Simulation summary

## monoclinic HfO2 in P21/c, C on O's site next to Ta on Hf's site, charge +2, spin 1/2, on the O site with 3 Hf at a mean 2.08 Å, about C1 symmetry, nucleus: Ta with 6 O at 1.98 to 2.19 Å and 1 C at 2.05 Å, part of the defect, 2.05 Å from the atom with the most spin
r2SCAN on HSE06 geometries results
remark: transition-metal guests' couplings missed their lab check; the orbital term is left out, and may be large; the isotropic part lacks core polarization; in a test radical the isotropic part was over 25% off the all-electron value
A_dip(¹⁸¹Ta) (A∥ = A_iso + 2A_dip): -6.25 MHz

## gas-phase reaction CpIn + HI → InI + C5H6
transition-state theory with Eckart tunneling on ωB97M-V//ωB97X-D3(BJ) results
remark: this method missed its lab check on rates
log₁₀ of the rate coefficient in cm³ molecule⁻¹ s⁻¹ at 100 °C in the high-pressure limit: -19.4
log₁₀ of the rate coefficient in cm³ molecule⁻¹ s⁻¹ at 200 °C in the high-pressure limit: -18.0
log₁₀ of the rate coefficient in cm³ molecule⁻¹ s⁻¹ at 300 °C in the high-pressure limit: -17.1
log₁₀ of the rate coefficient in cm³ molecule⁻¹ s⁻¹ at 400 °C in the high-pressure limit: -16.4

## N occupying the oxygen site in amorphous 5:1:3 In-Ga-Zn oxide, on a host O site, original nearest neighbours Zn (1.91 Å), Zn (1.99 Å) and In (2.25 Å)
DD-PBE0 results
remark: a learned potential made the glass; not checked against measurements, and a related check on crystals missed; one site in one model
(+/-) CTL below the CBM: 0.61 eV

## Ta at the Σ9 (114)[1-10] symmetric tilt grain boundary in fcc Ir, substituting for Ir 0.8 Å from the boundary plane, one solute atom per 1.25 nm²
r²SCAN results
remark: this method missed its lab check
segregation energy relative to a substitutional site in bulk Ir (negative = favorable segregation): -0.34 eV